amorphous InGaZnO4 of low density (5.53 g/cm³), In atom (bonded to 6 O; 3.96 Å from the defect) at interstitial H (charge +1; as a hydroxyl; nearest metals In at 2.6 Å, In at 2.6 Å, Zn at 2.8 Å, Ga at 3.0 Å and Ga at 3.0 Å) by LAK on r2SCAN geometries (remark: such values missed their lab check, which had only other elements; a learned potential made the glass) => ¹¹⁵In NQCC (C_Q) -158 MHz